First-principles data

r2SCAN meta-GGA run on amorphous phase of InGaZnO4 (3 K/ps quench), O atom (bonded to 2 Ga and 1 Zn; 2.30 Å from the defect) at an O vacancy holding one H (charge +1; as H on metal; the missing O was bonded to 2 Ga and 1 Zn; nearest metals Ga at 1.7 Å, Zn at 1.8 Å, Ga at 2.1 Å, Zn at 3.6 Å and In at 3.6 Å) (remark: not checked against measurements; a learned potential made the glass; includes a lasting rearrangement of the glass; without the cell's charged background, about 0.2 eV higher per unit of positive charge; with the core hole its sign may differ) finished: initial-state O 1s binding-energy shift (relative to its element's mean in the defect-free film) = 0.10 eV, initial-state O 1s binding-energy shift (relative to the same atom without the defect) = 0.67 eV